Calculated properties

PdZn8 (I4/mmm), Li substituting for Zn (next to 2 Pd and 10 Zn), 1 in 24 by r²SCAN → density of states within about 0.4 eV of the Fermi level 0.232 states/eV per atom
La2Ru2Zn (Immm) by r²SCAN → density of states within about 0.4 eV of the Fermi level 0.688 states/eV per atom
TaSi3C4 (#156), B on the Si site (site 2 of 3), 1 in 12 by GGA-PBEsol → density of states within about 0.4 eV of the Fermi level 0.186 states/eV per atom
CaLaY2Ru (#123), neutral vacancy on the Ca sublattice, 30-atom cell by r²SCAN → density of states within about 0.4 eV of the Fermi level 0.944 states/eV per atom
Hf2NbTi2C5 (#166), neutral Ti-on-Nb antisite, 40-atom cell by GGA-PBEsol → density of states within about 0.4 eV of the Fermi level 0.215 states/eV per atom
L12 Pt3In (Pm-3m) by optB88-vdW → density of states within about 0.4 eV of the Fermi level 0.713 states/eV per atom
Mo3PtSe2S2Te4 (Cm) by revTPSS → density of states within about 0.4 eV of the Fermi level 0.367 states/eV per atom
Y8P3Te4Se (#166), Zr on the Y site (next to 3 P and 3 Te), 1 in 16 by GGA-PBEsol → density of states within about 0.4 eV of the Fermi level 0.370 states/eV per atom
ordered Ge0.0625Si0.9375 (#146), neutral vacancy on the Si sublattice (site 6 of 7), 32-atom cell by GFN1-xTB (tight binding) → density of states within about 0.4 eV of the Fermi level 0.360 states/eV per atom
Mg3AuZn8 (Cm) by GGA-PBEsol → density of states within about 0.4 eV of the Fermi level 0.235 states/eV per atom
YScCu2Ga2 (#164), Ti on the Sc site, 1 in 6 by r²SCAN → density of states within about 0.4 eV of the Fermi level 0.500 states/eV per atom
AuAg (#164) by HSE (remark: doubtful) → density of states within about 0.4 eV of the Fermi level 0.293 states/eV per atom
Y2Pt3PdGa4 (#115), neutral vacancy on the Y sublattice, 30-atom cell by GGA-PBEsol → density of states within about 0.4 eV of the Fermi level 0.531 states/eV per atom
LaPd2GeSb (#67) by HSE → density of states within about 0.4 eV of the Fermi level 0.337 states/eV per atom
Ti3Pt5 (P4/mmm) by LDA → density of states within about 0.4 eV of the Fermi level 0.607 states/eV per atom
Ti2CGe (#166) by HSE → density of states within about 0.4 eV of the Fermi level 0.418 states/eV per atom
PtAu4Ag (#36) by HSE → density of states within about 0.4 eV of the Fermi level 0.278 states/eV per atom
La3Rh2AgIn3 (#157), neutral vacancy on the La sublattice, 27-atom cell by r²SCAN → density of states within about 0.4 eV of the Fermi level 0.621 states/eV per atom
Co2PtNi2Al3 (Cmmm) by HISS → density of states within about 0.4 eV of the Fermi level 0.332 states/eV per atom
RhPtAg (#129) by MN15-L → density of states within about 0.4 eV of the Fermi level 0.877 states/eV per atom
Nb2Ni9Cu (P4/mmm), Au substituting for Cu, 1 in 4 by r²SCAN → density of states within about 0.4 eV of the Fermi level 0.615 states/eV per atom
B2 VRu (#221), Fe on the vanadium site, 6.25% Fe by GGA-PBEsol → density of states within about 0.4 eV of the Fermi level 1.375 states/eV per atom, spin polarisation near the Fermi level -8.70 %, net spin moment of the cell 2.306 μB, largest spin moment on one atom 2.698 μB
Mg12In3Ga (P4/mmm), neutral In-on-Mg antisite (site 5 of 5), 32-atom cell by HSE → density of states within about 0.4 eV of the Fermi level 0.349 states/eV per atom
Ba2TiSnS6 (#99) by WC → density of states within about 0.4 eV of the Fermi level 0.230 states/eV per atom